self-diffusion along a symmetrical (10-11)[1-210] tilt grain boundary in hexagonal close-packed ruthenium was studied in RPBE (remark: the same calculation in r2SCAN missed its lab check; may depend on the cell's width), where its Ru SIA migration energy along [10-1-2] equals 0.97 eV. Within RPBE+D4, Ru self-diffusion along the coincidence interface of Ru(0001) with two sheets of graphene (matched at 13:16 surface cells, rotated by 13.9°, graphene strained by -1% and -1%) (remark: the same calculation in r2SCAN missed its lab check; an idealized interface; its dispersion energy is unsure) is found to have a Ru SIA migration energy along [2-1-10] of 0.68 eV and a Ru SIA migration energy along [01-10] of 0.68 eV.